Calculated properties

Task: estimate the LDA result for CsAuMnTe2 in Cmme (constrained to the CsAuHgTe2 lattice).
Answer: largest spin moment on one atom 4.212 μB

Task: estimate the PET-OMAD-S+D3(BJ) (machine-learned potential) result for CsNaLiP in R3m.
Answer: formation energy -0.41 eV per atom